Within r2SCAN, Ca3Pd4In7 (C2/m) is found to have a states at the Fermi level of 0.36 per eV per atom.
Within r2SCAN, SrAgZn3 (Cmcm) is found to have a states at the Fermi level of 0.55 per eV per atom.
Mg2Pd3Ag2 (R-3m) was studied in r2SCAN, where its states at the Fermi level equals 0.27 per eV per atom.
Mg4PdAu5 (P4/mmm) was studied in r2SCAN, where its states at the Fermi level equals 0.31 per eV per atom.
Within r2SCAN, YCuAl2 (R-3m) is found to have a states at the Fermi level of 0.53 per eV per atom.
Within r2SCAN, PdCu6Au12 (R-3) is found to have a states at the Fermi level of 0.29 per eV per atom.
CaMgAg2 (P4/mmm) was studied in r2SCAN, where its states at the Fermi level equals 0.40 per eV per atom.
SrAu3Sn3 (Pmmn) was studied in r2SCAN, where its states at the Fermi level equals 0.32 per eV per atom.
Within r2SCAN, SmRu4Sn6 (I-42m) is found to have a states at the Fermi level of 0.59 per eV per atom.
La4Sn5Ge2 (P2/m) was studied in r2SCAN, where its states at the Fermi level equals 0.39 per eV per atom.
Within r2SCAN+rVV10, TlGeVTe3 (P21/m) is found to have a states at the Fermi level of 0.11 per eV per atom.
LaPt2Zn (R-3m) was studied in r2SCAN, where its states at the Fermi level equals 0.29 per eV per atom.
Within r2SCAN, Ag4Zn5 (I4/mmm) is found to have a states at the Fermi level of 0.24 per eV per atom.
Within r2SCAN, Y2InGa2 (P4/mbm) is found to have a states at the Fermi level of 0.58 per eV per atom.
Within r2SCAN, Y2RhPt3Ga4 (P-4m2) is found to have a states at the Fermi level of 0.61 per eV per atom.
Within r2SCAN, Y2NiSn2 (C2/m) is found to have a states at the Fermi level of 0.62 per eV per atom.